1. ZB GaAs, F<sub>As</sub>, off-centre F configuration, q = +2, n<sub>def</sub> = 1 × 10^20 cm^-3, phonon–electron scattering omitted: PBEsol (partly with r2SCAN force constants) + T-matrix and Boltzmann transport (remark: the same calculation in r2SCAN missed its lab check on dopants that give free carriers) κ<sub>lat</sub> at room temperature with the defects modeled as pure mass disorder 31.9 W/mK